DFT results

aqueous cleavage of the Ti-N bond of Ti(OOH)(OH)2-NHTi(OH)3 (a cluster model of titanium nitride in peroxide) by HF, plus 3 explicit H2O, etchant conc. 1 M, route beginning with attachment of the incoming group to the metal by PBE0-D3(BJ)/SMD//B3LYP-D4 (remark: this method missed its lab check; includes the metal's uptake of water; the metal may hold too few waters; forms with a further bridge, which can be much lower, were left out) -> ΔG(separated reactants → reactant complex) at 25 °C 8.8 kJ/mol, ΔG_TS1 referenced to the separate reactants (Ti–F bond making and H transfer, T = 25 °C) 11.6 kJ/mol, Gibbs energy with respect to the infinitely separated reactants of the intermediate with the bond intact and a new group other than water coordinated to the metal at 25 °C -35.9 kJ/mol, ΔG of TS2 vs. separated reactants (Ti–N cleavage, 25 °C) -2.7 kJ/mol, product-complex free energy at 25 °C, referenced to the free reactants -74.5 kJ/mol
TiN(001)–amorphous HfO2–TiN(001) junction with O added at an areal density of 5.2 nm⁻², F on N's site (in the electrode's outer plane; nearest its centre are F at 0.0 Å, Ti at 2.2 Å and Ti at 2.2 Å) in a stack by PBEsol on r2SCAN geometries (remark: atoms' shifts narrowly missed their lab check; one small model of the interface; the stack has a lower, rebuilt form; includes a wider rearrangement of the stack; atoms move off their sites) -> initial-state Ti 2p core-electron binding energy shift (ΔCEBE) induced by the defect on one atom lying 2.2 Å from its centre, the lower in value of 2 classes at that radius 0.01 eV, defect-induced initial-state Ti 2p binding-energy shift for one atom 2.2 Å from the defect center (higher-valued of 2 site types at that distance) 0.39 eV, initial-state Ti 2p core-electron binding energy shift (ΔCEBE) induced by the defect on one atom lying 2.3 Å from its centre, the lower in value of 2 classes at that radius -0.18 eV, defect-induced initial-state Ti 2p binding-energy shift for one atom 2.3 Å from the defect center (higher-valued of 2 site types at that distance) -0.04 eV, initial-state O 1s binding energy shift due to the defect, for a single atom 2.5 Å from the defect centre 0.05 eV, initial-state O 1s binding energy shift due to the defect, for a single atom 2.7 Å from the defect centre -0.03 eV